Computed values

* cesium radium americium oxide (Cs2RaAm2O7) in I4/mmm: r2SCAN valence-band separation E_v1 − E_v2 within the VBM spin channel 0.00 eV
* potassium sodium iron chloride (KNaFe2Cl8) in C2/m: r2SCAN+U+rVV10 valence-band separation E_v1 − E_v2 within the VBM spin channel 0.00 eV
* rubidium nickel hydride (RbNiH3) in P6_3/mmc: r2SCAN valence-band separation E_v1 − E_v2 within the VBM spin channel 0.00 eV
* thallium scandium uranium sulfide (Tl2Sc2US6) in C2/m: r2SCAN+rVV10 valence-band separation E_v1 − E_v2 within the VBM spin channel 0.01 eV
* Li2MnSiSe4 in Pmn2_1: r2SCAN valence-band separation E_v1 − E_v2 within the VBM spin channel 0.00 eV
* rubidium dysprosium uranium sulfide (Rb3Dy3US8) in R-3m: r2SCAN+rVV10 valence-band separation E_v1 − E_v2 within the VBM spin channel 0.06 eV
* rubidium vanadium oxide (Rb2V4O9) in P4_2/m: r2SCAN+U valence-band separation E_v1 − E_v2 within the VBM spin channel 0.00 eV
* barium manganese bromide (Ba2MnBr6) in P2_1/c: r2SCAN+U+rVV10 valence-band separation E_v1 − E_v2 within the VBM spin channel 0.15 eV
* Ni2CrTi3(PO4)6 in R3: r2SCAN+U valence-band separation E_v1 − E_v2 within the VBM spin channel 2.58 eV, depth of the opposite-spin valence-band top below the VBM 2.00 eV
* calcium terbium uranium oxide (Ca2TbUO6) in R3: r2SCAN+U valence-band separation E_v1 − E_v2 within the VBM spin channel 1.36 eV, depth of the opposite-spin valence-band top below the VBM 1.27 eV
* Ca3Cu2O4Cl2 in I4/mmm: r2SCAN valence-band separation E_v1 − E_v2 within the VBM spin channel 0.00 eV
* cerium nickel neptunium oxide (CeNiNpO6) in P-31c: r2SCAN+U valence-band separation E_v1 − E_v2 within the VBM spin channel 0.00 eV, depth of the opposite-spin valence-band top below the VBM 0.22 eV
* sodium lead plutonium sulfide (Na2Pb3PuS6) in C2/m: r2SCAN+rVV10 valence-band separation E_v1 − E_v2 within the VBM spin channel 0.17 eV
* AgCl2F2 in P4/mbm: r2SCAN+rVV10 valence-band separation E_v1 − E_v2 within the VBM spin channel 0.53 eV
* AgCu4(AsO4)3 in C2/c: r2SCAN valence-band separation E_v1 − E_v2 within the VBM spin channel 0.00 eV
* K2WBr6 in I4/m: r2SCAN+U+rVV10 valence-band separation E_v1 − E_v2 within the VBM spin channel 0.00 eV
* Rb2CuBr2Cl2 in Cmce: r2SCAN+rVV10 valence-band separation E_v1 − E_v2 within the VBM spin channel 0.21 eV
* rubidium potassium silver fluoride (RbKAgF6) in Cm: r2SCAN valence-band separation E_v1 − E_v2 within the VBM spin channel 0.94 eV
* CoGaAlO4 in P41: r2SCAN+U valence-band separation E_v1 − E_v2 within the VBM spin channel 0.00 eV
* barium cobalt tin oxide (Ba3CoSn2O9) in P-3m1: r2SCAN+U valence-band separation E_v1 − E_v2 within the VBM spin channel 0.00 eV
* sodium aluminum fluoride (NaAlF5) in C2/c: r2SCAN valence-band separation E_v1 − E_v2 within the VBM spin channel 0.00 eV, depth of the opposite-spin valence-band top below the VBM 0.21 eV
* Ru(HF2)F3 in C2/c: r2SCAN+rVV10 valence-band separation E_v1 − E_v2 within the VBM spin channel 0.00 eV
* hafnium vanadium bromide (HfVBr6) in P-31m: r2SCAN+U+rVV10 valence-band separation E_v1 − E_v2 within the VBM spin channel 0.00 eV
* KVS2 in C2/c: r2SCAN+rVV10 valence-band separation E_v1 − E_v2 within the VBM spin channel 0.01 eV
* lithium iron chloride (LiFe2Cl6) in C2: r2SCAN+U+rVV10 valence-band separation E_v1 − E_v2 within the VBM spin channel 0.71 eV
* CoTi3Sn2(PO4)6 in P1: r2SCAN+U valence-band separation E_v1 − E_v2 within the VBM spin channel 0.05 eV, depth of the opposite-spin valence-band top below the VBM 0.44 eV
* silver palladium tin fluoride (AgPdSn2F11) in C2/m: r2SCAN valence-band separation E_v1 − E_v2 within the VBM spin channel 0.00 eV
* Cu3Mo2O9 in P-1: r2SCAN valence-band separation E_v1 − E_v2 within the VBM spin channel 0.01 eV
* potassium rhodium oxide (K4RhO4) in C2/m: r2SCAN valence-band separation E_v1 − E_v2 within the VBM spin channel 0.18 eV
* francium gadolinium tungsten oxide (FrGdW2O8) in C2/c: r2SCAN+U valence-band separation E_v1 − E_v2 within the VBM spin channel 0.09 eV
* magnesium vanadium oxide (MgV2O4) in C2/c: r2SCAN+U valence-band separation E_v1 − E_v2 within the VBM spin channel 0.09 eV
* C8H16MnN6O8 in P2_1/c: r2SCAN+rVV10 valence-band separation E_v1 − E_v2 within the VBM spin channel 0.00 eV, depth of the opposite-spin valence-band top below the VBM 0.88 eV